Calculated properties

Zn₂CaNSb (space group Pmmm, orthorhombic) | PET-OMAD-S (machine-learned potential) | arithmetic mean of the Voigt and Reuss shear moduli: 42.66 GPa | modulus of elasticity (Hill average): 107.4 GPa | Poisson's ratio (Voigt–Reuss–Hill average): 0.259 | polycrystalline longitudinal elastic wave velocity v_l: 4.730 km/s | aggregate shear-wave velocity V_S: 2.699 km/s | Debye temperature from elastic constants: 344.7 K